Task: estimate the HSE06 result for K13Ag2P5 (P63/mmc, No. 194).
Answer: theoretical energy band gap 1.09 eV

Q: What does r²SCAN give for LaY2W2N7 (Cmc21, No. 36)?
A: The theoretical energy band gap is 1.66 eV.

Task: estimate the HSE06 result for K2C2O4·H2O (C2/c, No. 15).
Answer: theoretical energy band gap 5.33 eV

Task: estimate the r²SCAN result for SnF3 (Fm-3m, No. 225).
Answer: theoretical energy band gap 3.37 eV